First-principles data

formula & space group & method & density [g/cm³] & mean distance to the nearest neighbour [Å] & lattice constant a [Å] & lattice constant c [Å] & mean distance from Al to its 5 nearest neighbours [Å] & experimental value \\
\hline
YAlO3 & P63cm & DFT-r2SCAN & 4.665 & 1.931 & 5.934 & 11.48 & 1.915 & YAlO3 (perovskite, Pnma): density 5.35 g/cm³ (from unit-cell volume) \\